PBEsol+DMFT gives orthorhombic CoCu$_{3}$ in Cmmm (cell parameters taken from CoPt$_{3}$) a theoretical E$_{g}$ of 0.00 eV.

PBEsol+D3 gives orthorhombic In$_{4}$B$_{3}$P$_{7}$ in Imm2 a theoretical E$_{g}$ of 0.35 eV.

r²SCANh gives trigonal ordered In$_{0.875}$Ga$_{0.125}$Se$_{0.625}$S$_{0.375}$ in P3m1 a theoretical E$_{g}$ of 1.28 eV.

HSE predicts that monoclinic BiNbO$_{4}$ in C2/c (+0.75% equibiaxial strain in (010)) has a theoretical E$_{g}$ of 3.82 eV. Measurements on unstrained BiNbO4 (phase not stated) find a band gap of 2.6 eV.

HSE gives K4NaLiB2P4 in Cm (at 1 GPa) a theoretical E$_{g}$ of 2.53 eV.

evGW0@r²SCAN predicts that triclinic C$_{10}$H$_{6}$S$_{2}$ in P$\bar{1}$ (1 GPa) has a theoretical E$_{g}$ of 4.46 eV.

HSE06+D3(BJ) gives C8H28F6N2O4V2 in P-1 (at 1 GPa) a theoretical E$_{g}$ of 4.52 eV.

HSE12s gives trigonal Ba$_{3}$SrFe$_{2}$Se$_{9}$ in P3m1 (1.5 GPa) (remark: not the ground state) a theoretical E$_{g}$ of 0.00 eV.